Calculated properties

the step Ru(OH)* + H* ⟶ H2O* + Ru* on the Ru(0001) slab was studied in rev-vdW-DF2 (remark: the saddle is only one stage's, and another may be higher; DFT didn't follow the whole path), where its Ru-O distance in the transition state (breaking bond) equals 2.62 Å, its O-H distance in the transition state (forming bond) equals 0.98 Å, its magnitude of the transition state's imaginary frequency (rigid slab) equals 153 cm-1, its net Bader charge on the adsorbate in the transition state equals 0.05 e and its zero-point correction to the forward barrier equals 0.12 eV.